According to optB88-vdW on rescaled r2SCAN+rVV10 geometries, brittle cleavage parallel to the (10-10) crystallographic plane of hafnium disulphide (P-3m1, trigonal) (1T, interplanar spacing at the cut 1.05 Å, S outermost on both halves) (remark: not checked against measurements; may depend on the slab's thickness) has a relaxed W$_{sep}$ (1×1 cell, total for the two surfaces) of 1.628 J m⁻².
At the r²SCAN level, an O atom (bonded to 1 In and 2 Ga; to 3 Ga without the defect; 3.52 Å from the defect) at an O vacancy holding two H (charge +2; as one H on metal and a hydroxyl; the missing O was bonded to 3 Ga; nearest metals Ga at 1.8 Å, Ga at 2.1 Å, Ga at 2.1 Å, Ga at 3.1 Å and Ga at 3.6 Å) in amorphous In-Ga mixed oxide with a molar In-to-Ga ratio of 1:5 (remark: not checked against measurements; a learned potential made the glass; without the cell's charged background, about 0.2 eV higher per unit of positive charge; with the core hole its sign may differ) shows an initial-state oxygen 1s core-electron binding energy minus its mean value in the film without defects of 0.00 eV and an initial-state chemical shift of the O 1s XPS binding energy from the same atom's defect-free value of -0.07 eV.
According to r2SCAN ΔSCF, P on C's site next to vanadium (V, which isn't a vacancy) on Si's site in 4H-SiC (P63mc) (4H polytype, charge +2, on the C site with 4 Si at 1.89 Å and the Si site with 4 C at 1.88 to 1.89 Å, atom: V with 4 C at 1.90 to 2.31 Å, 1 P at 2.34 Å and 3 Si at 2.62 to 2.63 Å, part of the defect) (remark: such values missed their lab check, which had only other elements) has a V 2p CLS vs. substitutional vanadium (V) on the Si site in charge state +1 of 0.11 eV, an initial-state part of the V 2p shift relative to vanadium (V, which isn't a vacancy) on Si's site at charge +1 of 0.21 eV and a ΔE$_{FS}$ of the V 2p core-level binding-energy shift relative to vanadium (V) on Si's site, q = +1 of -0.10 eV.
At the HSE level, Ga on Sb's site in BiSbTe3 (P2/m) (an ordered alloy) shows a closest gallium–tellurium distance, charge state 0 of 2.67 Å, a Ga dopant offset from the lattice site at q = 0 of 0.67 Å, a closest gallium–tellurium distance, charge state -2 of 3.07 Å and a Ga dopant offset from the lattice site at q = -2 of 0.01 Å.
According to r2SCAN+rVV10, the etch step (*Ge)2(*GeH)Ge(OH) + H2O(g) + H2O(g) → (*Ge)2Ge(OH)2 + *GeH2 + H2O(g) (H2O breaking the Ge-Ge dimer bond, with a second H2O as the proton's relay) on Ge(100)-(2×1) fully covered by OH–Ge–Ge–H dimers, all oriented the same way within the row (at the Ge whose 2.51 Å bond ruptures, initially bound to O at 1.80 Å and to Ge at 2.44, 2.45 and 2.51 Å, lateral cell area 1.28 nm²) has a bond length d_Ge–O in the product for the bond formed in the reaction of 1.79 Å and a bond length d_Ge–H in the product for the bond formed in the reaction of 1.53 Å.
According to HSE06 on r2SCAN geometries, an O atom (bonded to 1 In, 1 Ga and 1 Zn at 1.82 to 2.23 Å) in amorphous phase of In-Ga-Zn-O with 3:2:1 cation stoichiometry (melt-quench model no. 7, without defects) (remark: such values missed their lab check; a learned potential made the glass) has a C_Q(¹⁷O) of -3.71 MHz.
At the r²SCAN level, near-interfacial V_O defect with one F atom added, a-HfO$_2$ on a-SiO$_2$ (a-HfO$_2$ side of interface 1, d = 2.7 Å) (remark: one site in one model; a metastable level in HSE06; the glass itself may hold the carrier; the same calculation in HSE06 missed its lab check) shows a +1/0 CTL referenced to the VBM of amorphous HfO$_2$ of 4.03 eV.
According to harmonic transition-state theory on rev-vdW-DF2, the reaction TaCp(NH)* → Ta(NH)* + (Cp)* on N-terminated ε-TaN(10-11) (remark: this method missed its lab check on barriers; the saddle has no imaginary mode on a rigid slab; a much lower path may exist) has a log10 of the forward rate constant in s⁻¹ at 200 °C of -15.7, a log10 of the forward rate constant in s⁻¹ at 300 °C of -10.9, a log10 of the forward rate constant in s⁻¹ at 400 °C of -7.5 and a log10(k$_{rev}$/s⁻¹) at 300 °C, per site at unit coverages of -3.3.
According to LAK on r2SCAN geometries, an O atom (bonded to 2 In and 2 Ga; 3.84 Å from the defect) at an O vacancy with one H 3.4 Å away (charge +1; as H on metal; the missing O was bonded to 1 In and 3 Ga; the metals nearest to the vacant site are Ga at 1.8 Å, Ga at 2.0 Å, Ga at 2.2 Å, In at 2.7 Å and Ga at 3.3 Å) in amorphous In-Ga oxide (In:Ga = 1:2) (remark: such values missed their lab check; a learned potential made the glass) has a C_Q(¹⁷O) of -1.40 MHz.
According to HSE, a magnesium-vacancy complex in diamond (carbon) (most stable geometry for each charge state) (remark: the spin is unsure) has a defect level E(-1/-2) − E$_v$, hydrostatic strain with ΔV/V₀ = -1.5% of 3.131 eV, a defect level E(-1/-2) − E$_v$, hydrostatic strain with ΔV/V₀ = +1.5% of 3.109 eV, an E$_v$-referenced -1/-2 charge-state transition energy at -2% biaxial strain in the (001) plane, most favourable orientation of 3.192 eV, an E$_v$-referenced -1/-2 charge-state transition energy at +2% biaxial strain in the (001) plane, most favourable orientation of 3.003 eV, a thermodynamic transition level (-1/-2) relative to the valence band maximum, uniaxial stress along [110] giving -1% strain, energetically preferred orientation of 3.048 eV and a thermodynamic transition level (-1/-2) relative to the valence band maximum, uniaxial stress along [110] giving +1% strain, energetically preferred orientation of 3.092 eV.
According to r²SCAN, an In atom (bonded to 5 O; 2.75 Å from the defect) at an O vacancy (charge +2; the missing O was bonded to 1 In and 3 Zn; nearest metals Zn at 2.5 Å, In at 2.8 Å, Zn at 2.9 Å, Zn at 3.0 Å and Zn at 3.1 Å) in amorphous In-Zn mixed oxide with a molar In-to-Zn ratio of 1:2 (remark: such values missed their lab check, which had only other elements; a learned potential made the glass; the sign means little, as η is near 1) has a ¹¹⁵In NMR quadrupolar coupling parameter C_Q of 190 MHz and a quadrupolar asymmetry parameter η$_Q$ of 0.98.
At the r2SCAN on r2SCAN+rVV10 geometries level, an O atom (in CH3AlClO3; bonded to 2 O) of the adsorbed product of the step O-AlMeCl* + O3 → O-AlCl(CH2-OOOH)* (earlier: AlMe2Cl monomer binds at O-H and loses Me as CH4) on α-cristobalite SiO2(101) with 4.9 single silanols per nm² (coverage 0.61 per nm²) (remark: the product may have lower forms) shows a ground-state Bader charge of O of -0.03 e.